Simulation summary

Crystal	Symmetry	Case	Method	Result
orthorhombic CaIrRh	Imma	same cell size and shape as SrIrRh	DFT-r2SCAN	mean distance to the nearest neighbour 2.834 Å; mean distance from the Ca site to its 16 nearest neighbours 3.226 Å
K2MgTe2	Ibam	on the lattice of K2CdTe2	DFT-r2SCAN	mean distance to the nearest neighbour 3.104 Å; mean distance from the Mg site to its 4 nearest neighbours 2.815 Å
γ′-GaSe	R-3m	-4.5% biaxial strain in the (0001) plane, other dimensions held	HSE06+D3	mean distance to the nearest neighbour 2.413 Å; shortest distance from Ga to its first shell of neighbours 2.413 Å; longest distance from Ga to its first shell of neighbours 2.433 Å
rhombohedral K₂ZnGeCl₆	R3	under biaxial strain of +3% in the (10-10) plane, other dimensions fixed	DFT-HSE06	mean distance to the nearest neighbour 2.470 Å; shortest distance from Zn to its first shell of neighbours 2.195 Å; longest distance from Zn to its first shell of neighbours 2.197 Å
triclinic SbP₃O₄F₄	P1	same cell size and shape as SbAs₃O₄F₄	rVV10	mean distance to the nearest neighbour 1.693 Å; mean distance from the P site to its 3 nearest neighbours 1.664 Å
rhombohedral InRhTe₂	R-3m	same cell size and shape as AuRhTe₂	DFT-PBEsol	mean distance to the nearest neighbour 2.606 Å; mean distance from the In site to its 2 nearest neighbours 2.674 Å
orthorhombic ScPO₄	Cmmm	same cell size and shape as ScSbO₄	DFT-r2SCAN	mean distance to the nearest neighbour 1.882 Å; mean distance from the P site to its 6 nearest neighbours 1.882 Å
monoclinic AlBiSe	P2₁/m	+2.4% strain along [010], no Poisson relaxation	r2SCAN+D3(BJ)	mean distance to the nearest neighbour 2.537 Å; shortest distance from Se to its first shell of neighbours 2.445 Å; longest distance from Se to its first shell of neighbours 2.502 Å
tetragonal MgY₂SiO₆	I4/m	same cell size and shape as MgLa₂SiO₆	DFT-HSE06	mean distance to the nearest neighbour 1.942 Å; mean distance from the Y site to its 12 nearest neighbours 2.705 Å
HfZr2S2Se2Te2	Cm	+2.4% biaxial strain in the (001) plane, other dimensions held	r2SCAN+D3(BJ)	mean distance to the nearest neighbour 2.665 Å; shortest distance from S to its first shell of neighbours 2.499 Å; longest distance from S to its first shell of neighbours 2.601 Å
trigonal Ag₃AuSn₂	P-3m1	same cell size and shape as Pd₃AuSn₂	DFT-r2SCAN	mean distance to the nearest neighbour 2.787 Å; mean distance from the Ag site to its first shell of neighbours 2.965 Å
LaCu2InO4	P-3m1	+3% biaxial strain in the (0001) plane, other dimensions held	DFT-HSE06	mean distance to the nearest neighbour 1.970 Å; shortest distance from Cu to its first shell of neighbours 1.832 Å; longest distance from Cu to its first shell of neighbours 1.841 Å